First-principles data

According to mBJ, orthorhombic Cd2Mg2S3Se (Imm2, No. 44) (remark: doubtful) has an electron effective mass of 0.35 m_0.
According to r²SCAN, trigonal Pb2S3Sr (P-3m1, No. 164) has an electron effective mass of 0.26 m_0.
According to GGA-PBEsol, cubic CsRbTeZn (F-43m, No. 216) has an electron effective mass of 0.33 m_0.
At the BEEF-vdW level, orthorhombic GaLaOSe2 (Pbcm, No. 57) shows an electron effective mass of 1.41 m_0.
According to vdW-DF2, stannite Ag2S4SiZn has an electron effective mass of 0.16 m_0.
At the GGA-PBEsol level, monoclinic Cd2Cs2Na2SeTe3 (C2, No. 5) shows an electron effective mass of 0.16 m_0.
At the r2SCAN+rVV10 level, tetragonal Cd2Cl2F4InTl (I4mm, No. 107) shows an electron effective mass of 0.58 m_0.
At the N12 level, Al4BAs3P2 (R3m) shows an electron effective mass of 0.13 m_0.
According to GGA-PBEsol, triclinic La2NaO4S2Ta (P1, No. 1) has an electron effective mass of 1.32 m_0.
According to LDA, Na2NbO3F (I4mm) (remark: doubtful) has an electron effective mass of 0.42 m_0.
At the r²SCAN level, rhombohedral O6Sc2SnZn (R3, No. 146) shows an electron effective mass of 0.45 m_0.
At the LDA+U level, triclinic AlMnS2ScSe2 (P1, No. 1) shows an electron effective mass of 1.41 m_0.
At the r²SCAN level, orthorhombic SSe2Y2 (Immm, No. 71) shows an electron effective mass of 0.45 m_0.
At the r2SCAN+rVV10 level, In3B2P3As2 (Imm2) (remark: doubtful: the gap is so narrow that the bands may be inverted) shows an electron effective mass of 0.12 m_0.
At the r²SCAN level, tetragonal AsIn4P2Sb (P-4m2, No. 115) (remark: doubtful: the gap is so narrow that the bands may be inverted) shows an electron effective mass of 0.02 m_0.
At the LDA (VWN) level, Cs2NaScH6 (Fm-3m) shows an electron effective mass of 0.87 m_0.
According to r²SCAN, RbMgAsBrCl5 (P1) has an electron effective mass of 1.65 m_0.
According to r²SCAN, tetragonal AsCl5Fr2 (I4mm, No. 107) (remark: doubtful) has an electron effective mass of 1.83 m_0.
According to r²SCAN, Cu2MnSiS3Te (Cm) (remark: not the ground state) has an electron effective mass of 1.38 m_0.
At the r²SCAN level, monoclinic Ag2AlInS2Se2 (C2, No. 5) shows an electron effective mass of 0.16 m_0.
According to r²SCAN, tetragonal AlGaIn2Sb4 (I-4, No. 82) has an electron effective mass of 0.04 m_0.
At the HSE level, trigonal CdCl2H2MgO2 (P3m1, No. 156) shows an electron effective mass of 0.41 m_0.
According to HLE16, tetragonal AcInO4Sr (I4mm, No. 107) has an electron effective mass of 0.41 m_0.
According to r²SCAN, hexagonal Mg4Nb2O9 (P6_3/m, No. 176) has an electron effective mass of 1.17 m_0.